Computed values

We ran PET-OMAD-S (machine-learned potential) on a neutral Rh antisite on the Mg site (Rh_Mg) in Mg₃Rh₃In [R-3m, #166] (28-atom cell, μ_i = μ_i(pure element)) and found that its defect formation energy is 2.07 eV.